DFT results

WC predicts that LaScAs2Te2 (#31) (remark: doubtful: it includes the strain energy of another functional's geometry) has an enthalpy of mixing ΔH_mix from the Pnma end members ScAsTe and LaAsTe of 19.34 meV/atom.